Calculated properties

| Compound | Method | Remark | Result |
|---|---|---|---|
| TiO2(112) (I4_1/amd)/single-layer MoS2 stack | r²SCAN+rVV10 | this method missed its lab check | static permittivity of the film's bulk crystal along the normal 50.9; electronic permittivity of the film's bulk crystal along the normal 6.07 |
| PtAl2/6H-SiC(0001) Schottky contact | DFT (r2SCAN) | - | interface energy 2.03 J/m² |
| Tl(0001) on TiSi-ended Ti5Si3(10−11) (Mn5Si3 structure) | r²SCAN+rVV10 | - | work of separation 1.62 J/m²; work of adhesion (at most twice the metal's surface energy) 0.94 J/m²; contact angle 0 degrees; spacing 1.67 Å |
| Ir2P(110) (Fm-3m)/CuBSe2(101) (I-42d) stack | r²SCAN+rVV10 | - | shortest distance across 2.27 Å; interface dipole 0.71 eV |
| Sr/SiGe(110) Schottky contact | DFT (r2SCAN) | - | interface energy -0.83 J/m² |
| YIn on H-terminated diamond(001) | r²SCAN with HSE06 band edges | this method failed its lab check | electron barrier 4.42 eV; hole barrier 0.88 eV |
| Tl/BeTe(110) Schottky contact | r²SCAN with HSE06 band edges | this method failed a lab check: a barrier's change between two contacts on one III–V crystal; this method failed a lab check: a barrier's change between two nitrides or other such compounds on Si or Ge | electron barrier 2.32 eV; hole barrier 0.09 eV |
| TiGe2 on diamond(111) | r²SCAN with HSE06 band edges | this method failed its lab check | electron barrier 4.04 eV; hole barrier 1.25 eV |
| YGe on H-terminated diamond(001) | r²SCAN with HSE06 band edges | this method failed its lab check | electron barrier 4.94 eV; hole barrier 0.35 eV |
| crystalline MoN/HfSiO4 interface, interfacial oxygen 2 nm⁻² | DFT (r2SCAN) | a learned potential made the glass | work function of the parted electrode 4.668 eV; unrelaxed work of separation 2.027 J/m² |
| IrO2(100) (P4_2/mnm) on PoO2(110) (Fm-3m) | r²SCAN+rVV10 with HSE06 band edges | this method failed a lab check: a barrier's change between two metals on one substrate | hole barrier 1.85 eV |
| P63/mcm Hf5Al3N(0001) on P63mc CdS(10-10) | r²SCAN+rVV10 | this method failed a lab check: work of separation | work of separation 2.47 J/m² |